compound, symmetry, theory, result
BaBO3, P1, DFT-PBEsol, theoretical lowest direct band-gap energy E_dir 4.067 eV
rhombohedral BaBi₂Se₄, R-3m, rVV10, electron effective mass 0.16 mₑ
hexagonal TaGeSe₂, P-6m2, DFT (r2SCAN), atomic volume 22 A^3/atom
MgBePH, P3m1, DFT-PBEsol, atomic volume 12 A^3/atom